First-principles data

With ωB97M-V/SMD//B3LYP-D4 with 12 explicit outer waters and a learned potential's vibrations, we obtain for the aqueous conversion of [MoO2(C4H3O6)(OH)(H2O)]²⁻ (octahedral, singlet, ligand bound by 1 alcohol O and 1 carboxyl O, protonated at alcohol O) to [MoO2(C4H3O6)(OH)]²⁻ (octahedral, singlet, ligand bound by 1 alcohol O and 2 carboxyl O, protonated at alcohol O) (balanced by liquid water; ligand, in any protonation state: L-tartrate) (remark: not checked against measurements; unsure by about 10 kJ/mol) a standard free energy change ΔG° at 25 °C of 2.0 kJ mol⁻¹. With LC-ωPBE-D3(BJ)/SMD//B3LYP-D4 with no outer waters, we obtain for the aqueous conversion of [ZrF(OH)4(H2O)]⁻ (distorted octahedral, singlet) to [ZrF(OH)4]⁻ (trigonal bipyramidal, singlet) (balanced by liquid water) (remark: not checked against measurements) a standard free energy change ΔG° at 25 °C of 4.1 kJ mol⁻¹. Calculations on the aqueous conversion of [Ga(S2O3)(H2O)5]⁺ (octahedral, singlet, ligand bound by 1 S) to [Ga(S2O3)(H2O)4]⁺ (octahedral, singlet, ligand bound by 1 S and 1 sulfuryl O) (balanced by liquid water; ligand, in any protonation state: thiosulfate) with PBE0-D3(BJ)/SMD//B3LYP-D4 with no outer waters (remark: not checked against measurements) yield a standard free energy change ΔG° at 25 °C of 9.6 kJ mol⁻¹. Calculations on the aqueous conversion of [Ca(HO2)(OH)(H2O)5] (distorted pentagonal bipyramidal, singlet, ligand bound by 1 OH, protonated at coordinated O) to [Ca(HO2)(OH)(H2O)4] (pentagonal bipyramidal, singlet, ligand bound by 1 O and 1 OH, protonated at coordinated O) (balanced by liquid water; ligand, in any protonation state: peroxide) with ωB97M-V/SMD//B3LYP-D4 with no outer waters (remark: not checked against measurements) yield a standard free energy change ΔG° at 25 °C of -0.7 kJ mol⁻¹. With LC-ωPBE-D3(BJ)/SMD//B3LYP-D4 with no outer waters, we obtain for the aqueous conversion of [Zr(C2H2O3)(OH)2(H2O)3] (distorted pentagonal bipyramidal, singlet, ligand bound by 1 alcohol O and 1 carboxyl O) to [Zr(C2H3O3)(OH)3(H2O)] (octahedral, singlet, ligand bound by 1 alcohol OH and 1 carboxyl O, protonated at coordinated alcohol O) (balanced by liquid water; ligand, in any protonation state: glycolate) (remark: not checked against measurements) a standard free energy change ΔG° at 25 °C of -17.5 kJ mol⁻¹. With r2SCAN-D4/SMD//B3LYP-D4 with no outer waters, we obtain for the aqueous conversion of [FeF2(H2O)4]⁺ (octahedral, sextet) to [FeF2(H2O)3]⁺ (trigonal bipyramidal, sextet) (H₂O(l) used to balance the equation) (remark: not checked against measurements) a standard free energy change ΔG° at 25 °C of 27.5 kJ mol⁻¹. Calculations on the aqueous conversion of [NbO(O2)(OH)(H2O)3] (distorted pentagonal bipyramidal, singlet, ligand bound by 2 O) to [Nb(O2)(OH)3(H2O)2] (pentagonal bipyramidal, singlet, ligand bound by 2 O) (balanced by liquid water; ligand, in any protonation state: peroxide) with LC-ωPBE-D3(BJ)/SMD//B3LYP-D4 with no outer waters (remark: not checked against measurements) yield a standard free energy change ΔG° at 25 °C of -10.5 kJ mol⁻¹. Calculations on the aqueous conversion of [MnF3(H2O)3] (octahedral, quintet) to [MnF3(H2O)2] (square pyramidal, quintet) (H₂O(l) used to balance the equation) with r2SCAN-D4/SMD//B3LYP-D4 with no outer waters (remark: not checked against measurements) yield a standard free energy change ΔG° at 25 °C of 9.3 kJ mol⁻¹. With PBE0-D3(BJ)/SMD//B3LYP-D4 with no outer waters, we obtain for the aqueous conversion of [Sn(C2H6O7P2)(OH)2(H2O)2] (octahedral, singlet, ligand bound by 2 phosphoryl O, protonated at alcohol O and phosphoryl O ×2) to [Sn(C2H7O7P2)(OH)3(H2O)2] (octahedral, singlet, ligand bound by 1 phosphoryl O, protonated at alcohol O and phosphoryl O ×3) (balanced by liquid water; ligand, in any protonation state: 1-hydroxyethane-1,1-diphosphonate) (remark: not checked against measurements) a standard free energy change ΔG° at 25 °C of 27.0 kJ mol⁻¹. Calculations on the aqueous conversion of [In(OH)3(H2O)3] (octahedral, singlet) to [In(OH)3(H2O)] (tetrahedral, singlet) (H₂O(l) used to balance the equation) with r2SCAN-D4/SMD//B3LYP-D4 with no outer waters (remark: not checked against measurements) yield a standard free energy change ΔG° at 25 °C of 10.4 kJ mol⁻¹. With r2SCAN-D4/SMD//B3LYP-D4 with no outer waters, we obtain for the aqueous conversion of [Mn(H2PO4)(H2O)5]⁺ (octahedral, sextet, ligand bound by 1 phosphoryl O, protonated at phosphoryl O ×2) to [Mn(H2PO4)(H2O)4]⁺ (trigonal bipyramidal, sextet, ligand bound by 1 phosphoryl O, protonated at phosphoryl O ×2) (balanced by liquid water; ligand, in any protonation state: phosphate) (remark: not checked against measurements) a standard free energy change ΔG° at 25 °C of 18.7 kJ mol⁻¹. With r2SCAN-D4/SMD//B3LYP-D4 with no outer waters, we obtain for the aqueous conversion of C2H5O7P2³⁻ (singlet, closed by a hydrogen bond from an acidic OH to another of its oxygens, protonated at alcohol O and phosphoryl O) to C2H5O7P2³⁻ (singlet, protonated at alcohol O and phosphoryl O) (ligand, in any protonation state: 1-hydroxyethane-1,1-diphosphonate) (remark: not checked against measurements) a standard free energy change ΔG° at 25 °C of 22.4 kJ mol⁻¹. Calculations on the aqueous conversion of [Sc(HO2)3(H2O)3] (dodecahedral, singlet, ligand bound by 3 O and 2 OH, protonated at O and coordinated O ×2) to [Sc(HO2)3(H2O)] (pentagonal bipyramidal, singlet, ligand bound by 3 O and 3 OH, protonated at coordinated O ×3) (balanced by liquid water; ligand, in any protonation state: peroxide) with ωB97M-V/SMD//B3LYP-D4 with 12 explicit outer waters and a learned potential's vibrations (remark: not checked against measurements; unsure by about 10 kJ/mol) yield a standard free energy change ΔG° at 25 °C of 3.0 kJ mol⁻¹. Calculations on the aqueous conversion of [In(C2H6O7P2)(OH)(H2O)3] (octahedral, singlet, ligand bound by 2 phosphoryl O, protonated at alcohol O and phosphoryl O ×2) to [In(C2H6O7P2)(OH)(H2O)4] (octahedral, singlet, ligand bound by 1 phosphoryl O, protonated at alcohol O and phosphoryl O ×2) (balanced by liquid water; ligand, in any protonation state: 1-hydroxyethane-1,1-diphosphonate) with ωB97M-V/SMD//B3LYP-D4 with no outer waters (remark: not checked against measurements) yield a standard free energy change ΔG° at 25 °C of 21.4 kJ mol⁻¹. With r2SCAN-D4/SMD//B3LYP-D4 with no outer waters, we obtain for the aqueous conversion of [Fe(C5HF6O2)(H2O)4]²⁺ (octahedral, sextet, ligand bound by 2 carbonyl O) to [Fe(C5HF6O2)(H2O)5]²⁺ (octahedral, sextet, ligand bound by 1 carbonyl O) (balanced by liquid water; ligand, in any protonation state: hexafluoroacetylacetonate) (remark: not checked against measurements) a standard free energy change ΔG° at 25 °C of 22.9 kJ mol⁻¹. Calculations on the aqueous conversion of [Co(OH)(H2O)5]⁺ (octahedral, quartet) to [Co(OH)(H2O)3]⁺ (tetrahedral, quartet) (balanced by liquid water) with PBE0-D3(BJ)/SMD//B3LYP-D4 with no outer waters (remark: not checked against measurements) yield a standard free energy change ΔG° at 25 °C of 6.9 kJ mol⁻¹. Calculations on the aqueous conversion of [TeO2F(OH)3]²⁻ (octahedral, singlet) to [TeO3F(OH)]²⁻ (trigonal bipyramidal, singlet) (balanced by liquid water) with LC-ωPBE-D3(BJ)/SMD//B3LYP-D4 with no outer waters (remark: not checked against measurements) yield a standard free energy change ΔG° at 25 °C of 0.3 kJ mol⁻¹. Calculations on the aqueous conversion of [Ni(C2H8N2)2(H2O)2]²⁺ (octahedral, triplet, ligand bound by 4 amine N) to [Ni(C2H8N2)2]²⁺ (square planar, singlet, ligand bound by 4 amine N) (balanced by liquid water; ligand, in any protonation state: ethylenediamine) with r2SCAN-D4/SMD//B3LYP-D4 with no outer waters (remark: not checked against measurements) yield a standard free energy change ΔG° at 25 °C of 22.8 kJ mol⁻¹. With r2SCAN-D4/SMD//B3LYP-D4 with no outer waters, we obtain for the aqueous conversion of [Co(C2H3O2)2(H2O)4] (octahedral, quartet, ligand bound by 2 carboxyl O) to [Co(C2H3O2)2(H2O)2] (octahedral, quartet, ligand bound by 4 carboxyl O) (balanced by liquid water; ligand, in any protonation state: acetate) (remark: not checked against measurements) a standard free energy change ΔG° at 25 °C of -2.4 kJ mol⁻¹. With ωB97M-V/SMD//B3LYP-D4 with no outer waters, we obtain for the aqueous conversion of [VO2(C2O4)(H2O)]⁻ (distorted trigonal bipyramidal, singlet, ligand bound by 2 carboxyl O) to [VO2(C2O4)(H2O)2]⁻ (octahedral, singlet, ligand bound by 2 carboxyl O) (balanced by liquid water; ligand, in any protonation state: oxalate) (remark: not checked against measurements) a standard free energy change ΔG° at 25 °C of 19.5 kJ mol⁻¹. With r2SCAN-D4/SMD//B3LYP-D4 with no outer waters, we obtain for the aqueous conversion of [TiO(HPO4)(H2O)4] (distorted octahedral, singlet, ligand bound by 1 phosphoryl O, protonated at phosphoryl O) to [Ti(HPO4)(OH)2(H2O)2] (octahedral, singlet, ligand bound by 2 phosphoryl O, protonated at phosphoryl O) (balanced by liquid water; ligand, in any protonation state: phosphate) (remark: not checked against measurements) a standard free energy change ΔG° at 25 °C of -14.0 kJ mol⁻¹. Calculations on the aqueous conversion of [Cu(C3H4N2)(H2O)5]²⁺ (octahedral, doublet, ligand bound by 1 ring N, protonated at ring N) to [Cu(C3H4N2)(H2O)4]²⁺ (square pyramidal, doublet, ligand bound by 1 ring N, protonated at ring N) (balanced by liquid water; ligand, in any protonation state: pyrazole) with PBE0-D3(BJ)/SMD//B3LYP-D4 with no outer waters (remark: not checked against measurements) yield a standard free energy change ΔG° at 25 °C of 4.2 kJ mol⁻¹. With ωB97M-V/SMD//B3LYP-D4 with 12 explicit outer waters and a learned potential's vibrations, we obtain for the aqueous conversion of [SbF3(H2O)2] (square pyramidal, singlet) to [SbF3(H2O)] (seesaw, singlet) (H₂O(l) used to balance the equation) (remark: not checked against measurements; unsure by about 10 kJ/mol) a standard free energy change ΔG° at 25 °C of 8.0 kJ mol⁻¹. With r2SCAN-D4/SMD//B3LYP-D4 with no outer waters, we obtain for the aqueous conversion of [La(NH3)(OH)(H2O)7]²⁺ (tricapped trigonal prismatic, singlet) to [La(NH3)(OH)(H2O)6]²⁺ (square antiprismatic, singlet) (H₂O(l) used to balance the equation) (remark: not checked against measurements) a standard free energy change ΔG° at 25 °C of -5.6 kJ mol⁻¹.